{"compound": "SH/H-terminated Ge(100)-(2×1), one SH and one H per dimer, with the SH groups all on one side of the row", "system": "etch step (*Ge)2(*GeH)Ge(SH) + H2O(g) → (*Ge)2(*GeH)Ge(OH) + H2S(g) (H2O replacing SH), initial-state site: d(Ge–S) = 2.26 Å, d(Ge–Ge) = 2.45, 2.46, 2.50 Å, cell area 1.28 nm²", "method": "RPBE//r2SCAN+rVV10", "remark": "not checked against measurements", "initial-state adsorption energy E_ads (negative values indicate binding) [eV]": -0.06, "reaction energy ΔE = E(separated products) − E(separated reactants) [eV]": 0.37, "reaction energy from the separated reactants to the separated products, at the best site found [eV]": 0.31, "reaction energy from the separated reactants to the adsorbed products, before desorption [eV]": 0.63, "desorption energy of the gaseous reaction product [eV]": -0.25}
{"compound": "amorphous SiO2 with 4.1 F per nm²", "system": "ligand transfer F* + NbCl5 → Cl* + NbFCl4, which hands Cl to a top Si atom (originally bonded to 3 O and 1 F), 1.45 nm² cell", "method": "rev-vdW-DF2//r2SCAN+rVV10", "remark": "not checked against measurements; one patch of a glass that a learned potential made; the surface is metastable, as it has a lower form", "initial-state adsorption energy E_ads (negative values indicate binding) [eV]": -0.53, "reaction energy ΔE = E(separated products) − E(separated reactants) [eV]": 0.30, "reaction energy from the separated reactants to the adsorbed products, before desorption [eV]": 0.00, "desorption energy of the gaseous reaction product [eV]": 0.31}
{"compound": "Si(110):F (1 F per top Si)", "system": "etch step (*Si)(*SiF)2SiF + Cl2(g) → (*Si)(*SiF)SiClF + *SiClF (Cl2 breaking the Si-Si chain bond), 1.25 nm² surface cell", "method": "RPBE//r2SCAN+rVV10", "remark": "not checked against measurements", "binding energy of the reactant to the surface (negative if bound) [eV]": 0.22, "ΔE_rxn from isolated reactants to product [eV]": -0.09}
{"compound": "hydroxylated bixbyite In₂O₃(111) surface with a bridging OH density of 3.4 nm⁻²", "system": "reaction O-H* + AlCl3 → O-AlCl2* + HCl (first ligand exchange), 1.78 nm² surface cell", "method": "r2SCAN+rVV10", "remark": "not checked against measurements", "binding energy before reaction (negative if bound) [eV]": -3.23, "net reaction energy including product desorption, from separated reactants to separated products [eV]": -1.71, "reaction energy at the most stable site found, from separated reactants to separated products [eV]": -1.90, "reaction energy from separated reactants to adsorbed products, before desorption [eV]": -2.10, "energy cost of desorbing the gaseous product from the surface [eV]": 0.39}
{"compound": "hydroxylated m-HfO₂(1̄11) (2.3 terminal OH nm⁻², 2.3 bridging OH nm⁻²)", "system": "reaction Cr(CO)6 → Cr(CO)5* + CO (neutral ligand's displacement), 1.31 nm² surface cell", "method": "ωB97M-V//r2SCAN+rVV10", "remark": "not checked against measurements; a more strongly bound state lies off this path", "binding energy before reaction (negative if bound) [eV]": -0.94}
{"compound": "hydroxylated α-Al2O3(0001), with 15.3 bridging OH per nm²", "system": "reaction O-H* + Si(NMe2)4 → O-Si(NMe2)3* + HNMe2 (first ligand exchange), 1.37 nm² cell", "method": "r2SCAN+rVV10", "remark": "not checked against measurements", "initial-state adsorption energy ΔE_ads (negative if energetically favourable) [eV]": -0.88, "reaction energy after byproduct desorption, relative to the separated reactants [eV]": -0.52, "reaction energy from separated reactants to separated products at the most favorable site found [eV]": -0.60, "reaction energy from isolated reactants to adsorbed products (before desorption) [eV]": -1.02, "ΔE for desorption of the volatile product [eV]": 0.50}
{"compound": "β-Si3N4(0001) with 6.0 NH2 and 6.0 NH per nm²", "system": "reaction N-Zr(NEtMe)3* + NH3 → N-Zr(NH2)(NEtMe)2* + HNEtMe (co-reactant's ligand exchange; following N-H* + Zr(NEtMe)4 → N-Zr(NEtMe)3* + HNEtMe; the grafted Zr is bonded to one NH and one NH2 of the surface), 1.50 nm² cell", "method": "ωB97M-V//r2SCAN+rVV10", "remark": "not checked against measurements", "binding energy before reaction (negative if bound) [eV]": -0.62, "net reaction energy including product desorption, from separated reactants to separated products [eV]": 0.29, "reaction energy at the most stable site found, from separated reactants to separated products [eV]": -0.05, "reaction energy from separated reactants to adsorbed products, before desorption [eV]": 0.03, "energy cost of desorbing the gaseous product from the surface [eV]": 0.25}